Computed values

[HSE06] ordered Sn₀.₅Ge₀.₅Bi₂Te₄, substitutional Zr impurity at the Bi site (Zr_Bi) (site 2 of 2) in a sheet, 1 in 8 (remark: doubtful): work function φ = 4.1 eV